Crystal	Space group	Case	Functional	Remark	Result
C9H5N3	P21/c	S on N's site, site 4e at 0.38 0.67 0.72, in equilibrium with the phases into which the crystal would decompose	r2SCAN+rVV10 with HSE06 band edges	-	defect formation energy of the +1 charge state for EF at the valence band edge 0.04 eV
AgSbF6	#206	Ni replacing Sb, in the growth limit that most favours this defect	r2SCAN with HSE06 band edges	further charges may be stable	defect formation energy of the 0 charge state for EF at the valence band edge 0.42 eV; defect formation energy of the -1 charge state for EF at the valence band edge 1.54 eV; defect formation energy of the -2 charge state for EF at the valence band edge 4.10 eV; defect formation energy of the -3 charge state for EF at the valence band edge 7.79 eV
orthorhombic Mo3Lu2O12	-	Nb replacing Mo, Wyckoff position 8d at (0.14, 0.39, 0.38), chemical potential limit that minimizes the defect formation energy	r2SCAN with HSE06 band edges	-	defect formation energy of the 0 charge state for EF at the valence band edge 2.60 eV; defect formation energy of the -1 charge state for EF at the valence band edge 4.60 eV
Bi14O36Se5	#5	Pb replacing Bi, equilibrated with the material's decomposition phases, lattice site 4c (0.24, 0, 0.82)	r2SCAN with HSE06 band edges	further charges may be stable	defect formation energy of the +1 charge state for EF at the valence band edge 0.43 eV
Ba2YC2O6F3	#60	Ba-on-Y antisite, in the growth limit that most favours this defect	r2SCAN with HSE06 band edges	further charges may be stable	defect formation energy of the 0 charge state for EF at the valence band edge 1.41 eV; defect formation energy of the -1 charge state for EF at the valence band edge 3.16 eV
ordered Hf0.25Zr0.75O2	#1	Mn replacing Hf, in the growth limit that most favours this defect	r2SCAN with HSE06 band edges	-	defect formation energy of the +3 charge state for EF at the valence band edge -0.23 eV; defect formation energy of the +2 charge state for EF at the valence band edge -0.07 eV; defect formation energy of the +1 charge state for EF at the valence band edge 0.27 eV; defect formation energy of the 0 charge state for EF at the valence band edge 1.18 eV; defect formation energy of the -1 charge state for EF at the valence band edge 3.52 eV; defect formation energy of the -2 charge state for EF at the valence band edge 6.59 eV
Sr3GeO5	#130	native Ge interstitial, in the growth limit that most favours this defect	r2SCAN with HSE06 band edges	further charges may be stable	defect formation energy of the +3 charge state for EF at the valence band edge -1.77 eV; defect formation energy of the +2 charge state for EF at the valence band edge -1.02 eV
trigonal Mo2HfO8	#163	native Mo interstitial, in the growth limit that most favours this defect	r2SCAN+rVV10 with HSE06 band edges	-	defect formation energy of the +6 charge state for EF at the valence band edge -10.64 eV; defect formation energy of the +5 charge state for EF at the valence band edge -9.66 eV; defect formation energy of the +4 charge state for EF at the valence band edge -8.10 eV; defect formation energy of the +3 charge state for EF at the valence band edge -6.05 eV; defect formation energy of the +2 charge state for EF at the valence band edge -2.26 eV